DFT results

Formula; Symmetry; System; Theory; Remark; Result
α-Al2O3; R-3c; Hf on Al's site next to a vacancy of O, in its lowest form at each charge; HSE06; "the spin is unsure; the supercell may bias an open shell's anisotropy; not checked against measurements"; "gradient of formation energy against tensile biaxial strain, (001) plane, charge -1, p-type limit (E_F at VBM) -343 meV/%; strain derivative of the defect formation energy for uniaxial stress along [100] (tensile strain positive), charge state -1, E_F at the VBM, minimum over defect orientations -161 meV/%; max. dE_f/dε over orientations (uniaxial stress ∥ [100], tensile ε > 0, q = -1, E_F = E_VBM) -69 meV/%"
beta-Ga2O3; C2/m; Fe on Ga's site next to Li on Ga's site, in its lowest form at each charge; HSE06; "the supercell may bias an open shell's anisotropy; not checked against measurements"; "gradient of formation energy against tensile biaxial strain, (001) plane, charge -2, p-type limit (E_F at VBM) -78 meV/%; ∂E_form/∂ε for [100] uniaxial loading with free lateral relaxation, tensile strain positive, charge -2, Fermi energy at the VBM -18 meV/%"
rutile GeO2; -; Fe_{Ge} defect, lowest-energy configuration for each charge state; HSE06; "the supercell may bias an open shell's anisotropy; not checked against measurements"; "gradient of formation energy against tensile biaxial strain, (001) plane, charge -1, p-type limit (E_F at VBM) -83 meV/%; ∂E_form/∂ε for [100] uniaxial loading with free lateral relaxation, tensile strain positive, charge -1, Fermi energy at the VBM -23 meV/%"
monoclinic HfO2; P21/c; Ca on Hf's site next to a vacancy of O, in its lowest form at each charge; DD-r2SCAN; "the supercell may bias an open shell's anisotropy; not checked against measurements"; "gradient of formation energy against tensile biaxial strain, (001) plane, charge -1, p-type limit (E_F at VBM) -94 meV/%; ∂E_form/∂ε for [100] uniaxial loading with free lateral relaxation, tensile strain positive, charge -1, Fermi energy at the VBM -88 meV/%"
quartz (SiO2); No. 154; B_{Si}-N_{O} pair, lowest-energy configuration for each charge state; HSE06; "the supercell may bias an open shell's anisotropy; not checked against measurements"; "gradient of formation energy against tensile biaxial strain, (001) plane, charge -1, p-type limit (E_F at VBM) 34 meV/%; strain derivative of the defect formation energy for uniaxial stress along [100] (tensile strain positive), charge state -1, E_F at the VBM, minimum over defect orientations 0 meV/%; max. dE_f/dε over orientations (uniaxial stress ∥ [100], tensile ε > 0, q = -1, E_F = E_VBM) 32 meV/%"